1. (010) Sn3Au3Ca surface (No. 11), 7.0 Å film: r²SCAN+SOC (remark: doubtful: it includes the strain energy of another functional's geometry) surface energy 0.54 J/m2
2. Cs2AgIrCl6 (Fm-3m), (110) surface, 10.7 Å film: DFT (PBEsol) surface energy 0.26 J/m2
3. AgAlS2 (silver aluminum sulfide) (No. 33), (010) face, 7.9 Å film: HSE06 hybrid DFT surface energy 0.47 J/m2
4. (100) LaMgNO surface (No. 29), 5.7 Å film: AM05 (remark: doubtful: it includes the strain energy of another functional's geometry) surface energy 0.75 J/m2
5. Ni8SnAs2 (P-1), (001) surface, 12.0 Å film: HSE12s (remark: doubtful: it includes the strain energy of another functional's geometry) surface energy 1.67 J/m2
6. (10-10) 2H-copper aluminum oxide surface, 4.9 Å film: PET-OMAD-S (machine-learned potential) surface energy 0.97 J/m2
7. RbCaCl3 (I4/mcm), (100) surface, 14.7 Å film: DFT (PBEsol) surface energy 0.26 J/m2
8. YB (Cmcm), (100) surface, 5.3 Å film: DFT-LDA (remark: doubtful: it includes the strain energy of another functional's geometry) surface energy 1.87 J/m2
9. VPt (P4/mmm), (101) surface, 19.8 Å film: MEAM (force field) surface energy 2.34 J/m2
10. BiNbO4 (bismuth niobate) (No. 36), (110) face, 3.8 Å film: DFT-LDA (remark: doubtful: it includes the strain energy of another functional's geometry) surface energy 0.59 J/m2
11. AgInS2 (silver indium sulfide) (No. 31), (100) face, 8.2 Å film: HSE06 hybrid DFT (remark: doubtful: it includes the strain energy of another functional's geometry) surface energy 0.26 J/m2
12. (010) GaIn5Y6 surface (No. 65), 15.6 Å film: HSE06 hybrid DFT (remark: doubtful: it includes the strain energy of another functional's geometry) surface energy 0.92 J/m2
13. (11-20) ordered In0.75Ga0.25Te surface (No. 166), 4.3 Å film: r2SCAN meta-GGA surface energy 0.15 J/m2
14. (001) SnHf2 surface (No. 139), 14.4 Å film: r2SCAN meta-GGA surface energy 2.81 J/m2
15. (100) SnSrS2 surface (No. 11), 8.4 Å film: SCAN+rVV10 (remark: doubtful: it includes the strain energy of another functional's geometry) surface energy 0.56 J/m2
16. (010) AgSr5O6 surface (No. 12), 10.5 Å film: DFT (PBEsol) surface energy 1.14 J/m2
17. Ga3B2P3Sb2 (R3m), (11-20) surface, 7.5 Å film: DFT-LDA (remark: doubtful: it includes the strain energy of another functional's geometry) surface energy 0.61 J/m2
18. Mo2C (Pnnm), (010) surface, 13.0 Å film: BEEF-vdW (remark: doubtful: it includes the strain energy of another functional's geometry) surface energy 3.02 J/m2
19. (10-10) NiAs-type barium oxide surface (No. 194), 9.7 Å film: HISS (remark: doubtful: it includes the strain energy of another functional's geometry) surface energy 0.68 J/m2
20. Ni3B (I-4), (110) surface, 11.8 Å film: HSE06 hybrid DFT (remark: doubtful: it includes the strain energy of another functional's geometry) surface energy 2.03 J/m2
21. (11-20) Ga2Au2HfBa surface (No. 187), 6.7 Å film: DFT (PBEsol) surface energy 1.27 J/m2
22. (110) GaNiRhMn surface (No. 216), 6.2 Å film: HSE03 (remark: doubtful: it includes the strain energy of another functional's geometry) surface energy 1.72 J/m2
23. (110) SnAg4Sb surface (No. 123), 7.8 Å film: r2SCAN meta-GGA surface energy 0.41 J/m2
24. SiC (silicon carbide) (No. 8), (010) face, 7.4 Å film: r2SCAN meta-GGA (remark: doubtful: it includes the strain energy of another functional's geometry) surface energy 1.23 J/m2; vs measured: SiC (phase not stated): mean surface energy = 2.8 J/m² (ceramic)